DFT results

r2SCAN-L run on Au7Ag5 (space group C2/m, monoclinic), neutral silver monovacancy (next to 2 Ag and 10 Au), 36-atom simulation cell finished: density of states within about 0.4 eV of the Fermi level = 0.261 states/eV per atom
DFT-PBEsol run on Ba2YAg3Bi4 (space group P-4m2, tetragonal), neutral bismuth monovacancy (site 1 of 3), 30-atom simulation cell finished: density of states within about 0.4 eV of the Fermi level = 0.459 states/eV per atom
DFT-PBEsol run on ordered LaCuAs0.5P0.5 (space group C2/m, monoclinic) finished: density of states within about 0.4 eV of the Fermi level = 0.614 states/eV per atom, energy of mixing from LaCuP and LaCuAs in the P63/mmc structure = 1.530 meV/atom
DFT-r2SCAN run on La2Pd6Sn (space group P-3, trigonal) (remark: doubtful: the average over energy may be far from the value at the Fermi level itself, and can even change the other way) finished: density of states within about 0.4 eV of the Fermi level = 0.508 states/eV per atom